Within PBEsol against the same mixture, YCu2In (P63/mmc) (compare: mixture) is found to have an E(compound) − E(competing-phase mixture) in PBEsol of 41 meV atom⁻¹.

Within PBEsol against the same mixture, full-Heusler DyPd2Bi (compare: mixture) is found to have an E(compound) − E(competing-phase mixture) in PBEsol of 83 meV atom⁻¹.